Computed values

When the (0001) surface of PdTe3 (P63mc) is calculated with r²SCAN+rVV10, the surface energy σ is 0.26 J m⁻².
We ran G0W0@r²SCAN on Sr3GeSi2O9 (C2/c) and found that its calculated electronic energy gap Eg in the G0W0 approximation is 7.35 eV.
We ran DFT-r2SCAN on Hf9N8Te8 (Pm, monoclinic) and found that its magnetization M is 0.00 μ_B/atom.
When the (20-1) face of Pd2Ni13 (P-1, triclinic) is calculated with DFT-r2SCAN, the surface energy σ is 2.04 J m⁻².
We ran DFT-r2SCAN on Al3CoSi2O10 (Pca2_1, orthorhombic) and found that its G is 93 GPa and its Young's modulus (Y) is 238 GPa.
When the (111) face of InHf (Cmcm, orthorhombic) is calculated with DFT-PBEsol, the work function is 4.33 eV.
We ran DFT-r2SCAN on Pb4Zr3TiO12 (Pm) and found that its high-frequency dielectric constant ε∞ (r2SCAN) is 5.69.
We ran DFT-HSE06 on Al4Si2C5 (P2_1/c, monoclinic) and found that its calculated minimum vertical gap between the valence and conduction bands is 2.35 eV.